Computed values

AbbA CbbC-stacked GaSe-type In2SeTe bilayer, upper layer Te-In-In-Se and lower layer Se-In-In-Te from the bottom, bottom-up stacking notation, uppercase anions
functional: optB86b-vdW
remark: not checked against measurements; sensitive to the choice of valence shells
energy difference from the AbbA BaaB stacking: 4.10 meV per unit cell
d_int (distance between the layers' facing atomic planes): 3.255 Å